DFT results

r²SCAN + SOC run on SrYCuTe2S in Cmcm (remark: The undoped crystal's own electrons and holes change the coefficient by 10 μV/K or more up to 10¹⁸ per cm³ at 900 K, and the second set's often at heavier doping and lower temperature too. Those values hang on the gap, and on giving electrons and holes the same relaxation time. r2SCAN usually makes a gap too narrow. HSE06 gives these bands a gap of 1.04 eV) finished: intrinsic carrier concentration at 600 K = 3.7e+16 per cm³, intrinsic carrier concentration at 900 K = 7.4e+17 per cm³
r²SCAN+U run on hexagonal BaSrMn2O6 in #194, 600 K finished: lattice thermal conductivity κL = 2.5 W m-1 K-1, κL (isotopically pure) = 2.5 W m-1 K-1, lattice contribution to the thermal conductivity with 100 nm grains = 2.3 W m-1 K-1, thermal diffusivity α (lattice only) = 0.80 mm²/s, CV/V = 3.16 MJ/(m³ K), heat-capacity-weighted anharmonic phonon linewidth as a percentage of frequency = 4.5
r²SCAN+U run on RbCr3O8 in C2/m finished: net magnetic moment μ = 0.00 μB per atom
HSE06 + SOC run on orthorhombic SiTe in #36, free carriers (electrons) finished: 600 K Seebeck coefficient when doped to 1e+18 carriers per cubic centimeter = -506 uV/K, 600 K Seebeck coefficient when doped to 1e+19 carriers per cubic centimeter = -310 uV/K, 600 K Seebeck coefficient when doped to 1e+20 carriers per cubic centimeter = -131 uV/K, 600 K Seebeck coefficient when doped to 1e+21 carriers per cubic centimeter = -57 uV/K